First-principles data

Q: What does MGGAC give for neutral Zr on the In site (Zr_{In}) in InZr4C2S (P-6m2, #187) (periodic cell with 32 atoms)?
A: The D(E) averaged from about 0.4 eV below to about 0.4 eV above EF is 0.393 states/eV per atom.

Task: estimate the SCAN result for a neutral Br vacancy defect (Vac_{Br}) (site 2 of 2) in InSr2NaBr6 (R3, #146) (30-atom simulation cell, with respect to the elemental phases) (remark: doubtful: it includes the strain energy of another functional's geometry).
Answer: defect formation energy 3.95 eV

Task: estimate the DFT (PBEsol) result for ZrNbSi4 (F222).
Answer: D(E) averaged from about 0.4 eV below to about 0.4 eV above EF 0.251 states/eV per atom

Q: What does r²SCAN+rVV10 give for In-site Ca (Ca_{In}) in delafossite copper indium oxide (1 in every 7 substituted)?
A: The cell spin magnetic moment is 1 Bohr magnetons and the largest on-site spin moment is 0.134 Bohr magnetons.

Task: estimate the DFT (PBEsol) result for a (11-20)-oriented Bi3In4Au3 surface (P3m1, #156) (4.4 Å thick film).
Answer: γ_surf 0.46 J/m2

Q: What does r2SCAN meta-GGA give for a neutral Kr interstitial defect (Kr_{i}) in PtLa3Si3 (P-1, #2) (28-atom simulation cell, with respect to the elemental phases)?
A: The defect formation energy is 5.11 eV.

Task: estimate the PBEsol+D3(BJ) result for ordered Mg0.4Cd0.6Se0.4Te0.6 (Cm, #8) (remark: doubtful: it includes the strain energy of another functional's geometry).
Answer: formation energy per atom -0.57 eV per atom

Q: What does OFR2 give for scandium antimonide (ScSb) (P63/mmc, #194)?
A: The D(E) averaged from about 0.2 eV below to about 0.2 eV above EF is 0.182 states/eV per atom.

Q: What does r²SCAN+D3(BJ) give for a 2D sheet of SbBO3?
A: The E_vac − E_VBM is 6.12 eV.

Task: estimate the optB86b-vdW result for neutral Hf on the Ir site (Hf_{Ir}) in Au3Ir2Hf3 (P-62m, #189) (periodic cell with 24 atoms) (remark: doubtful).
Answer: D(E) averaged from about 0.4 eV below to about 0.4 eV above EF 0.594 states/eV per atom

Task: estimate the HSE06 hybrid DFT result for a (11-20)-oriented RuV2 surface (P-3m1, #164) (10.3 Å thick film) (remark: doubtful: it includes the strain energy of another functional's geometry).
Answer: γ_surf 3.10 J/m2

Task: estimate the DFT (PBEsol) result for In3Ga2AsSb4 (Imm2).
Answer: Voigt–Reuss–Hill shear modulus 24.50 GPa, E_Hill 62.84 GPa, Voigt-Reuss-Hill Poisson ratio ν_VRH 0.282, empirically estimated Vickers hardness 3.700 GPa, speed of sound (longitudinal, polycrystalline) 3.788 km/s and shear sound speed (polycrystalline) 2.086 km/s

Q: What does HSE06 hybrid DFT give for Fe4Co4PtNi (Amm2)?
A: The D(E) averaged from about 0.2 eV below to about 0.2 eV above EF is 0.322 states/eV per atom, the spin polarization near EF is -39.24 % and the largest on-site spin moment is 3.294 Bohr magnetons.

Task: estimate the rVV10 result for a 2D sheet of NiPd3Se8 (C2/m, #12) (1-layer slab).
Answer: computed band-gap energy 0.41 eV

Q: What does r²SCAN+D3(BJ) give for CuGeO3 (P21/c)?
A: The magnetization M is 0.20 Bohr magnetons per atom.

Q: What does BEEF-vdW give for Al3CuRu2 (Cmmm, #65)?
A: The volume is 13.5 Å^3/atom.